DFT results

Q: What does MACE-MPA-0 (machine-learned potential) give for Nb₂LiNaN₄ (P2/m)?
A: The energy of mixing ΔE_mix (reference states: NaNbN₂ and LiNbN₂, both in space group R-3m) is 21.82 meV per atom.

Task: estimate the GGA-PBEsol result for Nb₄LiNa₃N₈ (R-3m) (remark: doubtful: the cell and its end members may not have kept one structure).
Answer: energy of mixing ΔE_mix (reference states: NaNbN₂ and LiNbN₂, both in space group R-3m) 16.36 meV per atom